At the PET-OMat-S (machine-learned potential) level, La2Pt3AuSnSi3 (P1) shows a bulk modulus of 111 GPa.
According to SevenNet-l3i5 (machine-learned potential), IrPtSi2 (P21/m) has a formation energy of -0.69 eV/atom.
According to r²SCAN, a (010)-oriented surface of InGa2P2As (Cm) (8.0 Å film) has an electron affinity of 3.93 eV.
At the PBEsol level, neutral O_i in TaB (Fm-3m) (32-atom cell) shows a density of states within about 0.4 eV of the Fermi level of 0.207 states/eV per atom.
At the WC level, neutral V_Cd (site 2 of 3) in Cd3Be3S5Se (P3m1) (36-atom cell, from the pure elements) (remark: doubtful: it includes the strain energy of another functional's geometry) shows a formation energy of 3.30 eV.
According to PBEsol, the (010) surface of Si3GeSn2 (Imm2) (8.3 Å film, hydrogen-capped) has an ionization potential of 4.39 eV.
According to r²SCAN, a (11-20)-oriented surface of Ti3HfCN3 (R3m) (6.2 Å film) has a work function of 3.35 eV.
At the revPBE level, the (10-10) surface of wurtzite CdTe (P63mc) (8.1 Å film) shows an electron affinity of 3.74 eV. As measured, CdTe (F-43m) has an electron affinity of 4.4 eV (approximate value).
At the PBEsol level, a (001)-oriented surface of ordered W0.5Mo0.5 (P21/m) (5.1 Å film) shows a surface energy of 3.63 J/m2.
According to PBE, ordered Ba0.5Sr0.5O (P4/mmm) has a computed smallest direct gap of 2.231 eV.
At the PBE level, a (0001)-oriented surface of dhcp Al (7.1 Å film) shows a density of states within about 0.2 eV of the Fermi level of 0.387 states/eV per atom.
According to LDA, a (11-20)-oriented surface of ordered CdSe0.5Te0.5 (P3m1) (6.6 Å film) has an electron affinity of 4.11 eV.
According to PBE+D3(BJ), neutral V_Pt in PtTe2 (P-3m1) (27-atom cell) has a density of states within about 0.4 eV of the Fermi level of 0.440 states/eV per atom.
At the PBEsol level, neutral V_O in Y2O3 (P6/mmm) (30-atom cell) shows a mean outward shift of the defect site's first shell of neighbours of 0.077 Å and a largest shift of a host atom of 0.079 Å.
At the PBE level, a (010)-oriented surface of TiCuAl4 (Amm2) (7.9 Å film) shows a mean distance to the nearest neighbour of 2.631 Å, a distance between the film's outermost nuclei of 6.160 Å and a shortest distance between two atoms of 2.495 Å.
At the HSE06 level, a (010)-oriented surface of AlNbO4 (Pbcn) (11.3 Å film) shows an electron affinity of 3.65 eV.
At the PBEsol level, BaZnAsF (P4/nmm) shows a volume of 20.7 Å³/atom.
At the PBEsol level, neutral V_Sn in wurtzite SnC (P63mc) (36-atom cell) shows a mean outward shift of the defect site's first shell of neighbours of 0.195 Å and a largest shift of a host atom of 0.211 Å.
According to Stillinger-Weber (force field), ordered ZnTe0.5S0.5 (P-4m2) has an energy of mixing from ZnTe and ZnS in the F-43m structure of 46.34 meV/atom.
According to PW91, a (11-20)-oriented surface of Nb2CN (P3m1) (4.9 Å film) (remark: doubtful: it includes the strain energy of another functional's geometry) has a surface energy of 1.37 J/m2.
At the rev-vdW-DF2 level, neutral Se_Bi in SnBiSbSe4 (R3m) (28-atom cell, from the pure elements) shows a formation energy of 1.54 eV.
According to PBEsol, the (100) surface of ZrO2 (Pca21) (10.5 Å film) has a surface energy of 1.40 J/m2. Experiment gives ZrO2 (monoclinic, P21/c) a mean surface energy of 1.9 J/m² (surface enthalpy, derived from calorimetric data).
At the LDA level, a (100)-oriented surface of Ca2Au2Pb (P4/mbm) (11.9 Å film) (remark: doubtful) shows a density of states within about 0.2 eV of the Fermi level of 0.499 states/eV per atom.
At the MACE-MPA-0+D3(BJ) (machine-learned potential) level, neutral V_O (4-fold site) in ScAlO3 (C2/m) (30-atom cell, from the pure elements) shows a formation energy of 7.15 eV.
According to PBE, the (010) surface of Ta4WTiC6 (C2/m) (14.1 Å film) has a surface energy of 3.30 J/m2.
According to PBEsol, Ge2SiC (P3m1) has a density of states within about 0.4 eV of the Fermi level of 0.196 states/eV per atom.
At the PBE level, a (001) film of WSi2 (about 12 Å thick) shows a lattice constant a of 3.229 Å, a mean distance to the nearest neighbour of 2.575 Å and a height between the outermost atoms of 10.36 Å.
At the PBE level, Cu2InAlO4 (P-3m1) shows a volume of 12.2 Å³/atom.
According to PBEsol, In2AlAs2Sb (Imm2) has a lowest optical phonon at the zone centre (negative if imaginary) of 45.15 cm⁻¹.
According to PBE, orthorhombic ZnSiN2 has a computed band gap of 3.59 eV.
According to HSE06@PBE, the (001) surface of GeSnO4 (P21/c) (5.1 Å film) has a computed smallest direct gap of 2.648 eV.
According to r²SCAN, a (11-20)-oriented surface of ordered Ta0.5Nb0.5C (P-6m2) (6.1 Å film) (remark: doubtful: it includes the strain energy of another functional's geometry) has a surface energy of 2.61 J/m2.